First-principles data

Formula, System, Method, Remark, Result
low-density amorphous InGaZnO4 (5.53 g/cm³), "O atom (bonded to 3 In and 1 Zn at 1.96 to 2.25 Å), defect-free quenched configuration #7", LAK on r2SCAN geometries, such values missed their lab check; a learned potential made the glass, nuclear quadrupole coupling constant C_Q of ¹⁷O 1.52 MHz
amorphous In-Ga-Zn oxide (In:Ga:Zn = 1:3:2), "O atom (bonded to 2 In, 1 Ga and 1 Zn; 2.34 Å from the defect) at interstitial H (charge +1; as a hydroxyl; nearest metals Ga at 2.4 Å, Zn at 2.6 Å, In at 2.6 Å, Ga at 2.7 Å and Zn at 2.9 Å)", r2SCAN, "such values missed their lab check; a learned potential made the glass; the sign means little, as η is near 1", nuclear quadrupole coupling constant C_Q of ¹⁷O -3.29 MHz; asymmetry parameter η of the electric field gradient tensor 0.96
amorphous In-Ga-Zn oxide (In:Ga:Zn = 5:1:3), "O atom (bonded to 2 In and 2 Zn at 1.86 to 2.28 Å), defect-free, quenched sample 1", r2SCAN, such values missed their lab check; a learned potential made the glass, nuclear quadrupole coupling constant C_Q of ¹⁷O 3.41 MHz; asymmetry parameter η of the electric field gradient tensor 0.45
amorphous 3:2:1 indium-gallium-zinc oxide, "O atom (bonded to 3 In; 3.89 Å from the defect) at interstitial H (charge +1; as a hydroxyl; nearest metals In at 2.4 Å, In at 2.6 Å, Ga at 2.6 Å, Ga at 2.6 Å and Zn at 2.7 Å)", LAK on r2SCAN geometries, such values missed their lab check; a learned potential made the glass, nuclear quadrupole coupling constant C_Q of ¹⁷O 4.23 MHz
amorphous Ga-Zn oxide (Ga:Zn = 2:1), "O atom (bonded to 1 Ga and 2 Zn; 3.89 Å from the defect) at interstitial H (charge +1; as a hydroxyl; nearest metals Ga at 2.4 Å, Zn at 2.5 Å, Ga at 2.7 Å, Ga at 2.8 Å and Zn at 2.8 Å)", LAK on r2SCAN geometries, "such values missed their lab check; a learned potential made the glass; the sign means little, as η is near 1", nuclear quadrupole coupling constant C_Q of ¹⁷O -4.17 MHz
amorphous 2:1:1 indium-gallium-zinc oxide, "O atom (bonded to 3 In and 1 Zn; to 2 In, 1 Ga and 1 Zn without the defect; 2.71 Å from the defect) at an O vacancy (charge +2; the missing O was bonded to 3 In and 1 Zn; nearest metals In at 2.2 Å, In at 2.2 Å, In at 2.4 Å, Zn at 2.9 Å and In at 3.6 Å)", r2SCAN, such values missed their lab check; a learned potential made the glass; includes a lasting rearrangement of the glass, nuclear quadrupole coupling constant C_Q of ¹⁷O 2.07 MHz; asymmetry parameter η of the electric field gradient tensor 0.52
amorphous In-Ga-Zn oxide (In:Ga:Zn = 5:1:6), "O atom (bonded to 3 In and 1 Zn at 2.06 to 2.27 Å), defect-free, quenched sample 1", LAK on r2SCAN geometries, such values missed their lab check; a learned potential made the glass, nuclear quadrupole coupling constant C_Q of ¹⁷O -0.89 MHz
amorphous 10:1:1 indium-gallium-zinc oxide, "O atom (bonded to 2 In and 1 Ga; 2.78 Å from the defect) at interstitial H (charge +1; as a hydroxyl; nearest metals In at 2.6 Å, In at 2.6 Å, In at 3.0 Å, In at 3.1 Å and In at 3.2 Å)", HSE06 on r2SCAN geometries, such values missed their lab check; a learned potential made the glass; includes a lasting rearrangement of the glass, nuclear quadrupole coupling constant C_Q of ¹⁷O 4.90 MHz